Calculated properties

- Ga2S2Te in I41md: LDA (remark: doubtful: it includes the strain energy of another functional's geometry) E<sub>form</sub> -0.6 eV atom⁻¹